crystal; space group; method; remark; enthalpy of formation [eV atom⁻¹]; measured
Ca3FeNb2O9; P-3m1; vdW-DF; doubtful: it includes the strain energy of another functional's geometry; -2.92; -
Lu4O; Pm-3m; HSE06; -; -1.01; -
In6P3AsSb2; P3m1; PET-OMat-S (machine-learned potential); -; -0.15; -
discandium trisulfide (Sc2S3); C2/m; HSE06; -; -2.12; Sc2S3 (Fddd): formation enthalpy -1171.5 kJ/mol (298 K)
Cd3Be3Se5Te; P3m1; r²SCAN+SOC; doubtful: it includes the strain energy of another functional's geometry; -0.67; -
Be3Hg2ZnS6; P3m1; r²SCAN+SOC; -; -0.75; -
ordered Hf0.5Zr0.5TaN; Imma; r2SCAN; -; -1.25; -
CoCuTi2; Imm2; PBEsol; -; -0.14; -